Simulation summary

Task: estimate the HSE06 result for Ca1 K1 O4 V1 in Cmcm.
Answer: volume 15.2 Å³ per atom

Task: estimate the optB86b-vdW result for (NH4)3Pb3BiTe4F4 in R3m.
Answer: crystallographic density Dx 5.25 g/cc and energy relative to competing phases 30 meV per atom

Task: estimate the PBE0, of the electrons alone, at long wavelengths result for Na1 O6 Sc1 Ti2 in R3.
Answer: birefringence 0.175 and index of refraction (n) 2.080

Q: What does r2SCAN give for ScZr3MoTc7 in Cm?
A: The formation energy per atom is -0.32 eV/atom.